Calculated properties

r2SCAN predicts that Sc2GaAl [Fm-3m] has a shear modulus G of 40 GPa and a Young's modulus of 104 GPa.

r2SCAN predicts that orthorhombic ZrFeSi [Pnma] has a shear modulus G of 98 GPa and a Young's modulus of 241 GPa.

r2SCAN+U gives orthorhombic TiV₂O₄ [Imma] a shear modulus G of 62 GPa and a Young's modulus of 166 GPa.

r2SCAN predicts that monoclinic NbVO₅ [C2/m] has a shear modulus G of 51 GPa and a Young's modulus of 133 GPa.

r2SCAN+U predicts that KFe2Ge4O11(OH) [P-1] has a shear modulus G of 63.8 GPa and a Young's modulus of 164 GPa.

r2SCAN+U+rVV10 gives monoclinic Zn₂FeTa₂O₈ [C2/c] a shear modulus G of 52 GPa and a Young's modulus of 139 GPa.

r2SCAN predicts that CeBN [Cmcm] has a shear modulus G of 116 GPa and a Young's modulus of 279 GPa.

r2SCAN predicts that LaAuGe [P63mc] has a shear modulus G of 43 GPa and a Young's modulus of 110 GPa.